First-principles data

| crystal | space group | case | functional | remark | surface energy per unit area [J/m^2] |
|---|---|---|---|---|---|
| Ag4Cu | Cmcm | (100) surface, 7.9 Å film | EAM (force field) | - | 1.0 |
| TiBi2 | Fddd | (100) surface, 4.3 Å film | hybrid DFT (HSE06) | doubtful: it includes the strain energy of another functional's geometry | 0.8 |
| CoPdNi2(11-20) surface | #160 | slab thickness = 3.8 Å | DFT (r2SCAN) | - | 2.1 |
| NaZr2AsTe2(11-20) surface | #166 | slab thickness = 5.9 Å | r2SCAN+SOC | doubtful: it includes the strain energy of another functional's geometry | 0.8 |
| Mg2PdGa3(10-10) surface | #194 | slab thickness = 9.0 Å | r2SCAN+D3(BJ) | doubtful: it includes the strain energy of another functional's geometry | 1.0 |
| Pt3In | I4/mmm | (100) surface, 4.1 Å film | DFT (LDA) | - | 2.0 |
| K3H2F(100) surface | #71 | slab thickness = 7.7 Å | DFT (r2SCAN) | - | 0.4 |
| Pd4CuIn | C2/m | (010) surface, 7.6 Å film | DFT-PBEsol | - | 1.7 |
| Cu5Si | P-62m | (10-10) surface, 11.4 Å film | PET-OMAD-S (machine-learned potential) | - | 1.7 |
| YScAu2Ge2(11-20) surface | #156 | slab thickness = 6.5 Å | DFT (r2SCAN) | - | 1.4 |
| Ru3PtGeSi3(110) surface | #99 | slab thickness = 4.2 Å | MACE-MPA-0 (machine-learned potential) | - | 1.1 |
| Zr6MoAg | C2/m | (100) surface, 4.7 Å film | BEEF-vdW | doubtful: it includes the strain energy of another functional's geometry | 1.5 |
| beta-molybdenum digermanide(100) surface | - | slab thickness = 9.9 Å | SCAN+rVV10 | doubtful: it includes the strain energy of another functional's geometry | 2.4 |
| CaRuNiSi2(100) surface | #119 | slab thickness = 4.0 Å | BLYP | doubtful: it includes the strain energy of another functional's geometry | 1.3 |
| TiMo3(010) surface | #65 | slab thickness = 4.5 Å | DFT-PBEsol | - | 2.8 |
| Ru3CoNi2 | Cm | (010) surface, 6.5 Å film | BEEF-vdW | doubtful: it includes the strain energy of another functional's geometry | 2.6 |